DFT results

Q: What does WC give for a Te_Se[0] center (site 3 of 4) in MgZn2Se2Te (#156) (48-atom simulation cell, with respect to the elemental phases) (remark: doubtful: it includes the strain energy of another functional's geometry)?
A: The defect formation enthalpy ΔH_f is 0.9 eV.

Task: estimate the r2SCAN+SOC result for a Hf_La[0] center in LaHf2Ir2 (#139) (25-atom simulation cell, with respect to the elemental phases) (remark: doubtful: it includes the strain energy of another functional's geometry).
Answer: defect formation enthalpy ΔH_f 1.8 eV

Task: estimate the SevenNet-l3i5 (machine-learned potential) result for a H_i[0] center in FeNiAs (#157) (27-atom simulation cell, with respect to the elemental phases) (remark: not the ground state).
Answer: defect formation enthalpy ΔH_f 0.4 eV

Task: estimate the MACE-MPA-0 (machine-learned potential) result for a neutral Mg vacancy in MgZr4InC2 (P-6m2) (32-atom cell, from the pure elements).
Answer: defect formation enthalpy ΔH_f 1.6 eV

Task: estimate the DFT-r2SCAN result for a V_Ni[0] center in Nb3Ni2 (#139) (Nb-rich environment, 25 atoms per supercell).
Answer: defect formation enthalpy ΔH_f 1.4 eV

Q: What does DFT-r2SCAN give for an As_P[0] center (site 2 of 3) in Ga6P5As (#3) (24-atom simulation cell, with respect to the elemental phases)?
A: The defect formation enthalpy ΔH_f is 0.2 eV.

Q: What does DFT-r2SCAN give for a V_Ba[0] center in BaAg2SiSe2Te2 (#5) (32-atom simulation cell, with respect to the elemental phases)?
A: The defect formation enthalpy ΔH_f is 5.5 eV.

Q: What does DFT-PBEsol give for a V_Mo[0] center (next to 7 Nb and 1 Ti) in TiNb5Mo6 (#71) (24-atom simulation cell, with respect to the elemental phases)?
A: The defect formation enthalpy ΔH_f is 3.0 eV.